Computed values

double perovskite La2FeCrO6 (P21/c) | r2SCAN+U | formation enthalpy: -3.0 eV atom⁻¹
K3LiGe4 (Pnma) | r2SCAN meta-GGA | formation enthalpy: -0.3 eV atom⁻¹